First-principles data

Task: estimate the HSE06+BSE result for Li2TeBr6 (R-3).
Answer: Eb^exc of the direct-exciton ground state 0.748 eV, lowest bright exciton energy 2.668 eV and refractive index at 589 nm including excitonic effects 2.471

Task: estimate the PBEsol result for Pb2Sn2HgSe5 (Cm).
Answer: bulk modulus 43 GPa

Q: What does PBEsol give for NbYN2 (No. 194) (biaxially strained by +4.5% in the (0001) plane)?
A: The E(ε) − E(0) is 73.24 meV per atom and the ⟨σ∥⟩ (tension positive) is 20.59 GPa.

Task: estimate the MACE-MPA-0 (machine-learned potential) result for Cd6S5Se (No. 164).
Answer: elastic stiffness c44 30.66 GPa, Poisson's ratio (Hill) 0.311, longitudinal sound speed in the polycrystalline material 4.264 km s⁻¹, transverse elastic wave velocity in the polycrystal 2.234 km s⁻¹ and elastic Debye temperature θD 268.3 K